Mg3BN3 (No. 194) was studied in r2SCAN with spin–orbit coupling, where its intrinsic Seebeck coefficient along the a axis at 900 K equals -737 uV/K and its intrinsic S_cc(900 K) equals -1028 uV/K.
Mobile holes (h⁺) in Rb2ThF6 (No. 189) was studied in HSE06 with spin–orbit coupling (remark: The holes are so heavy that they may hop rather than move in bands, which the calculation assumes), where its Seebeck coefficient α for a doping density of 1e+18/cm³ at 600 K equals 831 uV/K, its Seebeck coefficient α for a doping density of 1e+19/cm³ at 600 K equals 633 uV/K, its Seebeck coefficient α for a doping density of 1e+20/cm³ at 600 K equals 435 uV/K and its Seebeck coefficient α for a doping density of 1e+21/cm³ at 600 K equals 238 uV/K.
Pd4AuSb (C2/m) was studied in r2SCAN meta-GGA, where its EFG tensor eigenvalue V_zz for Au equals 13.7 ×10²¹ V/m², its EFG asymmetry (Au) equals 0.02, its Au quadrupolar coupling constant C_Q (absolute value) equals 181 MHz and its highest Au NQR frequency equals 90.5 MHz.
A V_As center in NaW2O5(AsO4) (No. 19) was studied in r2SCAN with HSE06 band edges (remark: further charges may be stable), where its unpaired electron count at charge -2 equals 1.
Within r2SCAN+rVV10, KAu3SeS (P3m1) is found to have an EFG tensor eigenvalue V_zz for Au of -38.2 ×10²¹ V/m² and an EFG asymmetry (Au) of 0.14.
Gold-197 Mössbauer spectra of La2Pt4AuSb3 (No. 115) was studied in r2SCAN meta-GGA, where its Mössbauer quadrupole splitting of gold equals 1.36 mm/s, its EFG tensor eigenvalue V_zz for Au equals 12.9 ×10²¹ V/m² and its EFG asymmetry (Au) equals 0.00.
CuMnIrS4 (Imma) was studied in r2SCAN meta-GGA, where its EFG tensor eigenvalue V_zz for Ir equals -8.07 ×10²¹ V/m², its EFG asymmetry (Ir) equals 0.10, its Ir quadrupolar coupling constant C_Q (absolute value) equals 159 MHz and its highest Ir NQR frequency equals 79.8 MHz.
Within r2SCAN meta-GGA, Rb2B12H12 (No. 202) (T/K = 300) is found to have a Γ_4ph as a percentage of Γ_total for heat-carrying phonons of 17 and a tunnelling contribution as a percentage of thermal conductivity of 8.